Computed values

Task: estimate the r²SCAN result for Ti₃VO₈ in Immm, no. 71 ((100)-plane biaxial strain: -1.5%).
Answer: longest distance from O to its first shell of neighbours 1.986 Å and strain normal to the (100) plane 1.197 %

Task: estimate the PBEsol result for Li₇Nb₁₂O₂₄ in P-1, no. 2.
Answer: density of states within about 0.4 eV of the Fermi level 0.418 states/eV per atom, shear modulus (Hill average) 66.55 GPa, Young's modulus (Hill average) 168.4 GPa, Poisson's ratio (Hill average) 0.265, longitudinal speed of sound in a polycrystal 6.127 km/s and transverse speed of sound in a polycrystal 3.464 km/s

Q: What does PET-OMat-S (machine-learned potential) give for NaSnH in P21/m?
A: The lowest optical phonon at the zone centre (negative if imaginary) is 77.88 cm⁻¹.

Task: estimate the HSE06 result for Sr3MoO6 in C2/m (-2.25% uniaxial strain along [010]).
Answer: lattice constant a 10.09 Å, lattice constant b 5.764 Å, lattice constant c 6.013 Å, density 5.156 g/cm³, mean distance to the nearest neighbour 2.079 Å and shortest distance from Mo to its first shell of neighbours 1.907 Å